[PBEsol+D3] Cl2 Hg1 Sb2 Se2 (space group C2/m, #12) (remark: doubtful: it includes the strain energy of another functional's geometry): formation energy = -0.44 eV per atom